DFT results

Formula; Symmetry; Method; Result
tetragonal CdHg2MgSe4; I-42m; hybrid DFT (HSE06); computed direct band gap 1.13 eV
lautite (AsCuS); -; hybrid DFT (HSE06); computed direct band gap 0.95 eV
ZnSnF4; P-1; hybrid DFT (HSE06); computed direct band gap 4.11 eV
monoclinic GaInO5Sn; P2/m; hybrid DFT (HSE06); "computed direct band gap 3.32 eV; computed band gap including spin-orbit coupling 3.32 eV"